Computed values

| compound | system | theory | maximal host-lattice displacement u$_{max}$ produced jointly by all H atoms in the cell [Å] | host deformation energy E$_{def}$ (per cell, all H atoms combined) [eV] |
|---|---|---|---|---|
| transition-state structure for H diffusing into the Ru(10$\bar{1}$0) slab | the most weakly bound atom of an adsorbed layer of 14.4 H atoms/nm² (10 per cell), with the others left on the surface, between its most stable site up to 2.15 Å deep and that 2.15 to 4.3 Å deep | rev-vdW-DF2 | 0.14 | 0.57 |